{"compound": "C10H23NO4", "space_group": "P-1", "method": "r²SCAN+rVV10", "NN H–O separation [Å]": 0.97, "NN C–H separation [Å]": 1.08, "shortest C–C bond length [Å]": 1.39, "NN C–N separation [Å]": 1.49}
{"compound": "As2ClIPb4S6", "space_group": "Pmn2_1, No. 31", "method": "r²SCAN+rVV10", "NN As–S separation [Å]": 2.24, "NN Pb–S separation [Å]": 2.77, "NN Pb–Cl separation [Å]": 2.81, "NN Pb–I separation [Å]": 3.14}
{"compound": "Mo3B", "space_group": "Cmcm", "method": "r2SCAN", "NN Mo–B separation [Å]": 2.30}
{"compound": "F5Ni3O", "space_group": "P2_1, No. 4", "method": "r²SCAN+U", "NN Ni–O separation [Å]": 1.93, "NN Ni–F separation [Å]": 1.99}
{"compound": "CaRhPdSn", "space_group": "F-43m", "method": "r2SCAN", "NN Ca–Rh separation [Å]": 2.87, "NN Pd–Sn separation [Å]": 2.87, "NN Rh–Sn separation [Å]": 2.87}
{"compound": "Zr-Bi compound Zr2Bi", "space_group": "I4/mmm, No. 139", "method": "r2SCAN", "shortest Zr–Zr bond length [Å]": 2.97, "NN Zr–Bi separation [Å]": 3.00}
{"compound": "Ta2RhCu", "space_group": "P4mm", "method": "r2SCAN", "NN Ta–Cu separation [Å]": 2.65, "NN Rh–Cu separation [Å]": 2.67, "NN Ta–Rh separation [Å]": 2.68}
{"compound": "Ni-Pt compound Ni5Pt", "space_group": "C2/m, No. 12", "method": "r2SCAN", "shortest Ni–Ni bond length [Å]": 2.50, "NN Ni–Pt separation [Å]": 2.53}
{"compound": "Rb2CdNiCl6 (rubidium cadmium nickel chloride)", "space_group": "R-3m, No. 166", "method": "r²SCAN+U+rVV10", "NN Ni–Cl separation [Å]": 2.40, "NN Cd–Cl separation [Å]": 2.57, "NN Rb–Cl separation [Å]": 3.53}
{"compound": "As2CrLiO7", "space_group": "C2, No. 5", "method": "r²SCAN+U", "NN As–O separation [Å]": 1.65, "NN Cr–O separation [Å]": 1.95, "NN Li–O separation [Å]": 2.03}
{"compound": "Sc-Mg-Sn compound ScMgSn", "space_group": "Pnma, No. 62", "method": "r2SCAN", "NN Mg–Sn separation [Å]": 2.84, "NN Sc–Sn separation [Å]": 3.01}
{"compound": "O8S2TcTl", "space_group": "R-3, No. 148", "method": "r2SCAN", "NN S–O separation [Å]": 1.45, "NN Tc–O separation [Å]": 2.07, "NN Tl–O separation [Å]": 2.96}